Simulation summary

Formula & Symmetry & System & Method & Result \\
\hline
rhombohedral Al$_{5}$PBi$_{2}$Sb$_{2}$ & R3m & +1.6% (0001) biaxial strain, out-of-plane dimension fixed & DFT (r2SCAN) & average nearest-neighbour interatomic distance 2.626 Å; shortest Bi nearest-neighbour distance 2.720 Å; maximum first-shell bond length around bismuth 2.759 Å \\
orthorhombic Mg$_{6}$TaNbN$_{6}$ & Amm2 & - & PET-OMat-S (machine-learned potential) & shear sound speed (polycrystalline) 3.220 km/s; θ$_{D}$^el 452.6 K \\